DFT results

Q: What does one-shot HSE06 on r²SCAN+rVV10 orbitals and geometries give for a freestanding anatase (I41/amd) TiO2 (100) slab with 8 cation layers (2×1 cell, with 2 × (O replaced by 2 Cl) on each face per 72 Å² cell) (remark: not checked against measurements; these methods wrongly put other TiO2 phases below rutile)?
A: The energy relative to the bulk rutile (P42/mnm) phase and free HCl and H2O at 0 K is -21.0 meV per cation and the energy of the crystal that it was cut from relative to the bulk rutile (P42/mnm) phase is -90.5 meV per cation.